ScPt2Ga [P63/mmc] was studied in r2SCAN+SOC, where its volume equals 17.0 Å³ per atom. WNbMo3 [R3m] was studied in OFR2, where its volume equals 15.9 Å³ per atom. Ta2TiCo9 [P-3m1] (-1.5% biaxial strain in the (0001) plane) was studied in r2SCAN meta-GGA, where its lattice constant a equals 4.989 Å, its lattice constant c equals 6.250 Å, its density equals 11.59 g/cm³, its mean distance to the nearest neighbour equals 2.486 Å, its shortest distance from Co to its first shell of neighbours equals 2.478 Å and its longest distance from Co to its first shell of neighbours equals 2.558 Å. Within DFT (PBEsol), ZrVRu2 [P4/mmm] is found to have an elastic constant C13 of 200.2 GPa, an elastic constant C33 of 267.7 GPa, an elastic constant C44 of 56.12 GPa, a Poisson's ratio (Hill average) of 0.383, a longitudinal speed of sound in a polycrystal of 5.626 km/s and a transverse speed of sound in a polycrystal of 2.449 km/s. Within r2SCAN+D3(BJ), CsBeBrCl2 [Cc] (+2.4% uniaxial strain along [100]) (remark: without LO-TO splitting) is found to have a top optical phonon of 597 cm⁻¹. GeBiTe3 [P-31m] was studied in r2SCAN+D3(BJ), where its energy of formation equals -0.19 eV per atom. Within PET-OMat-S (machine-learned potential), CaPbSe2 [P4/mmm] is found to have a volume of 28.4 Å³ per atom. BaSb2O6 [P4/mmm] (under biaxial strain of -2% in the (001) plane) was studied in PET-OMAD-S (machine-learned potential), where its energy relative to the unstrained cell equals 11.70 meV/atom and its mean in-plane stress, positive in tension equals -6.835 GPa. Within HSE06 hybrid DFT, SnWS4 [Cm] is found to have a density of states within about 0.2 eV of the Fermi level of 0.193 states/eV per atom. Within HSE06 hybrid DFT, Rh3Pd3Zn3InGa2 [Cmm2] is found to have a density of states within about 0.4 eV of the Fermi level of 0.257 states/eV per atom and an energy of mixing from RhPdZnGa and RhPdZnIn in the P4mm structure of 16.97 meV/atom. Within DFT-LDA, AlInPBi [Pmm2] is found to have a volume of 27.8 Å³ per atom. Within r2SCAN+D3(BJ), InGaO3 [Cmc21] is found to have a lattice constant a of 3.259 Å, a lattice constant b of 14.71 Å, a lattice constant c of 5.140 Å, a density of 6.268 g/cm³, a mean distance to the nearest neighbour of 1.909 Å and a mean distance from In to its 6 nearest neighbours of 2.175 Å. Within optB86b-vdW, Hf2ZrTa3Mn6 [Cmmm] (remark: doubtful: it includes the strain energy of another functional's geometry) is found to have an energy of mixing from HfTaMn2 and ZrTaMn2 in the P4/mmm structure of 0.399 meV/atom. Within r2SCANh, SrCa2As2 [P-3m1] is found to have a calculated smallest direct gap of 2.724 eV. Ba2TaMnO6 [Fm-3m] was studied in PET-OMat-S (machine-learned potential) (remark: not the ground state), where its lowest optical phonon at the zone centre (negative if imaginary) equals -302.3 cm⁻¹. RhCu5 [R32] was studied in optB88-vdW (remark: doubtful: it includes the strain energy of another functional's geometry), where its energy of formation equals 0.04 eV per atom. ordered Mg0.2Zn0.8S0.2Se0.8 [I-4m2] (-1% uniaxial deformation along [001]) was studied in r2SCAN meta-GGA, where its lowest optical phonon at the zone centre (negative if imaginary) equals 50.37 cm⁻¹. Within vdW-DF2, La2Ag3Ga [Cm] (remark: doubtful) is found to have a volume of 27.2 Å³ per atom. Hf2CoCuGe2 [P3m1] was studied in r2SCAN-L, where its calculated band gap equals 0.00 eV. HfSn2O6 [P-31m] was studied in MACE-MPA-0+D3(BJ) (machine-learned potential), where its volume equals 12.2 Å³ per atom. ordered MgSnP1.5As0.5 [C2] (under biaxial strain of +1.5% in the (001) plane) was studied in PET-MAD-S 1.6 (machine-learned potential), where its lowest optical phonon at the zone centre (negative if imaginary) equals 83.52 cm⁻¹. Within DFT (PBEsol), Y2AgPt5P2 [I4mm] is found to have a bulk modulus of 173 GPa. K2SrSnS4 [I-42m] was studied in r2SCAN+D3(BJ) (remark: without LO-TO splitting), where its top optical phonon equals 334 cm⁻¹. Within HSE12s, half-Heusler TiIrAs [F-43m] is found to have a calculated band gap of 1.68 eV.